Computed values

B diffusion along the Σ11 (332)[1-10] symmetric tilt grain boundary in bcc Mo | PBEsol (remark: the same calculation in r2SCAN missed its lab check) | excess energy of B on a substitutional site over the most favorable B configuration there: 0.89 eV | relative stability of the B interstitial (energy above the lowest-energy B state there): 0.00 eV
boron diffusion along the CSL heterointerface of Cu(111) and Ru(0001), CSL-type match of 13:12 surface cells, in-plane rotation 16.1°, Ru strain -2.7% and -2.7% | PBEsol (remark: the same calculation in r2SCAN missed its lab check; an idealized interface) | excess energy of B on a substitutional site over the most favorable B configuration there: 0.29 eV | relative stability of the B interstitial (energy above the lowest-energy B state there): 0.00 eV